r2SCAN+rVV10 gives C8H14F2O5 (P-1) a minimum hydrogen–oxygen bond distance d_min of 0.98 Å, a minimum carbon–hydrogen bond distance d_min of 1.09 Å, a minimum carbon–fluorine bond distance d_min of 1.36 Å and a minimum carbon–oxygen bond distance d_min of 1.37 Å.
DFT (r2SCAN) predicts that Ba1 Ni8 P4 (I4/m) has an absorptive part of the interband relative permittivity at 0.5 eV of 67, an absorptive part of the interband relative permittivity at 0.75 eV of 44, an absorptive part of the interband relative permittivity at 1 eV of 39, an absorptive part of the interband relative permittivity at 1.25 eV of 33, an absorptive part of the interband relative permittivity at 1.5 eV of 23 and an absorptive part of the interband relative permittivity at 2 eV of 13.
r2SCAN+rVV10 gives Se5 Tl5 U1 (C2/m) a hole effective mass along b of 0.54 m0, a m_h at 3° to [001] of 2.2 m0 and an effective hole mass along a direction tilted 3° from the normal to the b–c plane of 10 m0.
r2SCAN+U gives Ca1 Mn3 O15 Si5 Zn1 (P-1) an atomic volume of 12 Å^3/atom.
hybrid DFT (HSE06) gives Cu1 Sb1 Yb1 (P63/mmc) a theoretical band gap of 0.0 eV.
r2SCAN+rVV10 predicts that Cl7 K3 Th1 (Cm) has a K 3p electron count per atom (filled states) of 6.0, an occupied K 3p band center relative to the valence band maximum of -11.27 eV, a Th 6d electron count per atom (filled states) of 2.0, a Th 5f electron count per atom (filled states) of 0.6, an occupied Th 5f band center relative to the valence band maximum of -1.11 eV and a Cl 3p electron count per atom (filled states) of 5.6.
DFT (r2SCAN) gives CuNO3 (R-3c) a bulk modulus K of 78 GPa.
DFT (r2SCAN) predicts that Nb3AuC (Cmcm) has a bare intraband plasma frequency ħω_p of 2.96 eV, a lowest of the three principal unscreened plasma energies of 2.13 eV, a first (lowest) plasmon energy of 16.78 eV, a solar absorptance α_s (opaque) of 41 %, a visible light transmittance of a 10 nm film of 18 % and a hyperbolic window width of 0.00 eV.
DFT (r2SCAN) predicts that In1 N4 P1 Zn2 (Pmn21) has a valence-band separation E_v1 − E_v2 of 0.33 eV.
r2SCAN+rVV10 shifted to the HSE06 gap predicts that Ba5 P4 (Cmce) has a n (E ∥ a, λ = 589 nm) of 3.79, a refractive index n along [010] at λ = 589 nm of 3.64 and a refractive index for 589 nm light polarised parallel to the c-axis of 3.89.
r2SCAN+U gives Cs7 F15 Fe4 (P21/c) a largest spin magnetic moment in an atom-centered sphere of 3.41 Bohr magnetons and an altermagnetic stabilisation energy, min E_other − min E_AM of -3.2 meV per magnetic atom.
DFT (r2SCAN) gives Hf4C2TeSe (P-6m2) a ΔE_f of -1.1 eV/atom.
DFT (r2SCAN) gives La12Si6Bi (Im-3) a mass density of 5.82 g cm⁻³.
r2SCAN+rVV10 predicts that Ba3ScBi3 (Cmce) has an atomic volume of 42 Å^3/atom.
DFT (r2SCAN) predicts that Y3AlN (Pm-3m) has a reflectance (λ = 450 nm) of 61 %, a reflectance (λ = 550 nm) of 55 %, a reflectance (λ = 633 nm) of 56 % and a reflectance (λ = 650 nm) of 57 %.
r2SCAN shifted to the HSE06 gap with spin–orbit coupling predicts that As1 Au1 Ca2 (Fm-3m) has a long-wavelength refractive index of 6.49, an electronic dielectric constant of 42.2, a n(589 nm) of 3.22, a threshold energy for direct absorption of 1 per micrometer of 0.21 eV, a theoretical energy difference ΔE (absorption onset minus band gap) of 0.16 eV and a threshold energy for direct absorption of 10 per micrometer of 0.70 eV.
DFT (r2SCAN) predicts that Au1 La3 Pd3 (C2/m) has a N(E_F) with SOC of 0.69 per eV per atom.
DFT (r2SCAN) predicts that Pt6 Ta1 V1 (P4/mmm) has an atomic volume of 15 Å^3/atom.
DFT (r2SCAN) gives Bi1 Cu4 Sb3 Sr2 (P-4m2) an absorption cross section per particle volume (C_abs/V) for a small sphere immersed in water, 400 to 700 nm of 12 μm²/μm³ and an absorption cross section per particle volume (C_abs/V) for a small sphere immersed in water, 700 to 1350 nm of 9.7 μm²/μm³.
DFT (r2SCAN) predicts that B6 Os8 Y3 (Fmmm) has a resistivity × MFP, worst axis of 18.4 ×10⁻¹⁶ Ω m².
r2SCAN+rVV10 predicts that C17H15BrN2O3 (P-1) has a minimum hydrogen–nitrogen bond distance d_min of 1.03 Å, a minimum carbon–hydrogen bond distance d_min of 1.08 Å, a minimum carbon–oxygen bond distance d_min of 1.22 Å, a minimum carbon–nitrogen bond distance d_min of 1.35 Å, a shortest C–C bond length of 1.38 Å and a minimum oxygen–nitrogen bond distance d_min of 1.39 Å.
DFT (r2SCAN) predicts that Au1 O2 Y2 (I4/mmm) (remark: metallic, and in good metals electrons carry most of the heat) has an electron thermal conductivity k_e at 300 K (WF law) of 35 W/m·K, a Pugh's ratio B/G of 2.58, a longitudinal sound velocity of 4.31 km s⁻¹, a shear wave velocity of 2.18 km s⁻¹, an average acoustic velocity of 2.44 km s⁻¹, a θ_Debye of 278 K and a minimal lattice thermal conductivity (k_min) of 0.71 W/m·K.
r2SCAN+rVV10 gives Ba1 Mn1 P1 Zn1 (P4/nmm) an absorption cross section per particle volume (C_abs/V) for a small sphere immersed in water, 400 to 700 nm of 22 μm²/μm³ and an absorption cross section per particle volume (C_abs/V) for a small sphere immersed in water, 700 to 1350 nm of 9.2 μm²/μm³.
r2SCAN+rVV10 shifted to the HSE06 gap predicts that KEuBr3 (R-3) has a real part of the refractive index at 589 nm with the electric field perpendicular to c of 1.69 and a refractive index for 589 nm light polarised parallel to the c-axis of 1.67.